First-principles data

We ran rev-vdW-DF2 on the reaction Ir(CH2CHCHCH2)(Cp)* → Ir(Cp)* + CH2CHCHCH2* on Ir(211) precovered with 5.5 H per nm² (1.82 nm² surface supercell) and found that its length of the breaking Ir-C bond in the transition state is 2.48 Å, its imaginary frequency of the transition state (magnitude, rigid slab) is 99 cm⁻¹, its transition-state net Bader charge of the adsorbate is 0.27 e and its ZPVE correction to the forward barrier height is -0.03 eV.